{"formula": "AlRh2Ta", "case": "slab model of the (110) surface, ca. 10 Å thick, outermost aluminum exchanged for indium", "xc": "DFT-PBEsol", "remark": "doubtful", "DOS within ~0.2 eV of EF [states/eV per atom]": 0.707}
{"formula": "tetragonal Zr2ScMg", "sg": "P4mm", "xc": "DFT (LDA)", "DOS within ~0.2 eV of EF [states/eV per atom]": 1.207, "Fermi velocity averaged over the Fermi surface [10⁵ m/s]": 1.937}
{"formula": "AlGaSc", "case": "slab model of the (001) surface, ≈8-Å-thick layer with the outermost Ga substituted by Cd, indices in the ordered crystal's lattice basis", "xc": "DFT (LDA)", "DOS within ~0.2 eV of EF [states/eV per atom]": 0.873}
{"formula": "tetragonal ZnTiMg", "sg": "P4/nmm", "xc": "r2SCAN+D3(BJ)", "DOS within ~0.2 eV of EF [states/eV per atom]": 0.582}
{"formula": "tetragonal AlIn3Pd4(110) slab", "sg": "P4/mmm", "case": "t_film = 8.9 Å", "xc": "HSE12", "DOS within ~0.2 eV of EF [states/eV per atom]": 0.286}
{"formula": "tetragonal TaZr2Si2", "sg": "P4/mbm", "xc": "LDA (VWN)", "DOS within ~0.2 eV of EF [states/eV per atom]": 0.417}
{"formula": "tetragonal Co3Cr(100) slab", "sg": "I4/mmm", "case": "t_film = 5.2 Å", "xc": "DFT-r2SCAN", "DOS within ~0.2 eV of EF [states/eV per atom]": 0.925, "spin polarisation of the electronic states near the Fermi level [%]": -8.31, "maximum local spin moment [Bohr magnetons]": 3.638}
{"formula": "rhombohedral AgTi3Te6", "sg": "R-3", "xc": "HSEsol", "DOS within ~0.2 eV of EF [states/eV per atom]": 0.412}